Simulation summary

At the DFT (PBEsol) level, rhombohedral ScIn2GaO6 (R3, no. 146) shows a calculated smallest direct gap of 2.550 eV.

According to DFT (PBEsol), trigonal Ru2PtNi (P3m1, no. 156) ((0001) in-plane biaxial strain of -1.5%, no out-of-plane cell relaxation) has a calculated band gap of 0.00 eV.

At the HSE06 hybrid DFT level, rhombohedral ZrSeTe (R3m, no. 160) (constrained to the MoSeTe lattice) shows a calculated band gap of 0.00 eV.

According to PBE0, orthorhombic Ti2N2O (Cmc21, no. 36) (-1% biaxial strain parallel to (100)) has a calculated smallest direct gap of 4.101 eV.

At the DFT (PBE) level, orthorhombic KAsO2 (Pbcm, no. 57) (+2% biaxial strain parallel to (100)) shows a calculated band gap of 3.80 eV.

According to DFT (PBE), rhombohedral Li2AuAgCd4 (R3m, no. 160) has a density of states within about 0.2 eV of the Fermi level of 0.291 states/eV per atom.

According to PBE+D3(BJ), PtS2 (P-3m1) has a lowest optical phonon at the zone centre (negative if imaginary) of 294.6 cm⁻¹.

According to DFT (PBE), orthorhombic Ta2TiVC4 (Pmmm, no. 47) (-1.6% biaxial strain parallel to (010)) has a density of states within about 0.2 eV of the Fermi level of 0.366 states/eV per atom.